Computed values

La5CoRh (space group P21/m) by DFT (r2SCAN) => number of electrons in occupied 4d states per Rh atom 8.3, occupied Rh 4d band centre relative to EF -2.79 eV
C₁₃H₁₁N₃O₃ (space group Pc, monoclinic) by r2SCAN+rVV10 => number of electrons in occupied 2p states per C atom 2.7, occupied C 2p band center relative to the valence band maximum -5.25 eV, number of electrons in occupied 1s states per H atom 0.6, occupied H 1s band center relative to the valence band maximum -6.48 eV, number of electrons in occupied 2p states per O atom 4.5, occupied O 2p band center relative to the valence band maximum -4.47 eV
MnPd6Ga5 (space group Cmmm) by DFT (r2SCAN) => number of electrons in occupied 3d states per Mn atom 5.4, occupied Mn 3d band centre relative to EF -3.49 eV, number of electrons in occupied 4d states per Pd atom 9.3, occupied Pd 4d band centre relative to EF -3.71 eV, number of electrons in occupied 4s states per Ga atom 1.1, occupied Ga 4s band centre relative to EF -7.64 eV
Ti₆PdAu intermetallic (space group Pm-3, cubic) by DFT (r2SCAN) => number of electrons in occupied 3d states per Ti atom 3.0, occupied Ti 3d band centre relative to EF -1.21 eV, number of electrons in occupied 4d states per Pd atom 9.1, occupied Pd 4d band centre relative to EF -3.86 eV, number of electrons in occupied 5d states per Au atom 9.4, occupied Au 5d band centre relative to EF -5.68 eV
strontium silver telluride (SrAg₂Te₂) (space group Pnma, orthorhombic) by r2SCAN+rVV10 => number of electrons in occupied 4d states per Ag atom 9.9, occupied Ag 4d band center relative to the valence band maximum -4.39 eV, number of electrons in occupied 5s states per Te atom 1.8, occupied Te 5s band center relative to the valence band maximum -11.20 eV, number of electrons in occupied 5p states per Te atom 5.1, occupied Te 5p band center relative to the valence band maximum -2.56 eV
potassium sodium indium hydride (K₂NaInH₆) (space group Fm-3m, cubic) by DFT (r2SCAN) => number of electrons in occupied 1s states per H atom 1.4, occupied H 1s band center relative to the valence band maximum -2.19 eV
Y₁₂Ni₅Sn intermetallic (space group Immm, orthorhombic) by DFT (r2SCAN) => number of electrons in occupied 4d states per Y atom 2.1, occupied Y 4d band centre relative to EF -1.54 eV, number of electrons in occupied 3d states per Ni atom 8.9, occupied Ni 3d band centre relative to EF -2.05 eV, number of electrons in occupied 5s states per Sn atom 1.4, occupied Sn 5s band centre relative to EF -7.60 eV
AuInO2 (space group P63/mmc) by DFT (r2SCAN) => number of electrons in occupied 2p states per O atom 4.9, occupied O 2p band center relative to the valence band maximum -4.41 eV
rubidium cadmium beryllium fluoride (Rb₂Cd₂Be₃F₁₂) (space group P2₁3, cubic) by DFT (r2SCAN) => number of electrons in occupied 4p states per Rb atom 6.0, occupied Rb 4p band center relative to the valence band maximum -6.84 eV, number of electrons in occupied 4d states per Cd atom 10, occupied Cd 4d band center relative to the valence band maximum -4.24 eV, number of electrons in occupied 2p states per F atom 5.7, occupied F 2p band center relative to the valence band maximum -1.54 eV
calcium lanthanum nickel silicide (CaLaNiSi) (space group R3m, rhombohedral) by r2SCAN+rVV10 => number of electrons in occupied 5d states per La atom 2.2, occupied La 5d band centre relative to EF -1.75 eV, number of electrons in occupied 4f states per La atom 0.2, occupied La 4f band centre relative to EF -1.48 eV, number of electrons in occupied 3d states per Ni atom 8.9, occupied Ni 3d band centre relative to EF -2.03 eV
thallium scandium vanadium selenide (Tl₃Sc₂VSe₆) (space group C2/m, monoclinic) by r2SCAN+rVV10 => number of electrons in occupied 4p states per Se atom 4.7, occupied Se 4p band centre relative to EF -2.93 eV
Pd3ScS4 (space group Pm-3n) by DFT (r2SCAN) => number of electrons in occupied 4d states per Pd atom 8.9, occupied Pd 4d band centre relative to EF -3.56 eV, number of electrons in occupied 3d states per Sc atom 1.5, occupied Sc 3d band centre relative to EF -3.76 eV, number of electrons in occupied 3p states per S atom 4.6, occupied S 3p band centre relative to EF -4.70 eV